Task: estimate the r²SCAN+rVV10 result for RbOsBr6 in R-3m, rhombohedral.
Answer: average on-site plus induced spin moment μs per Os 3 μ_B